HSE run on PtNiAl₂ (space group Fm3̄m, no. 225), (110) face, film 10.5 angstroms in thickness finished: density of states N(E) averaged over approximately E_F ± 0.2 eV = 0.338 states/eV per atom
r2SCAN+D3(BJ)-ATM run on TaMoO₄ (space group I4₁md, no. 109) finished: atomic volume = 11 Å^3/atom